DFT results

When a surface Zr atom (bonded to 6 O, and to N of the adsorbate; 1.2 Å below the adsorbate-free surface's top heavy atom) beside the adsorbed product of the step O-Hf(C5H5)(NMe2)2* + H2O → O-Hf(C5H5)(NMe2)(OH)* + HNMe2 (earlier: HfCp(NMe2)3 binds at O-H and loses NMe2 as HNMe2) on hydroxylated m-ZrO$_{2}$($\bar{1}$11) slab with 4.5 bridge-bonded OH per nm² of surface (coverage 0.75 per nm²) is calculated with HSE06 ΔSCF on r2SCAN+rVV10 geometries (remark: its lab check passed, but had no case like this; its calibration, in a metal, may not carry over; the product may have lower forms; less sure for a transition metal in a compound), the Zr 3d5/2 core ionization energy (relative to the vacuum level of the surface with no adsorbate, calibrated using one experimental peak) is 186.33 eV.